When InAgSeS (Cc) is calculated with r²SCAN+rVV10, quasi-harmonic to first order, the c-axis CTE at room temperature (r2SCAN) is 1.5 ppm/°C.
We ran r²SCAN+rVV10, quasi-harmonic to first order on chalcopyrite GaCuS2 and found that its c-axis CTE at room temperature (r2SCAN) is 6.4 ppm/°C. Experiment gives GaCuS2 (I-42d) a linear thermal expansion coefficient of 6.9 10⁻⁶/K (tetragonal, along c).
We ran r²SCAN+rVV10, quasi-harmonic to first order on CdIn4Sb4S (R3m) and found that its c-axis CTE at room temperature (r2SCAN) is 4.5 ppm/°C.
When 2H-AgCoO2 (P63/mmc) is calculated with r²SCAN, quasi-harmonic to first order, the c-axis CTE at room temperature (r2SCAN) is 5.2 ppm/°C.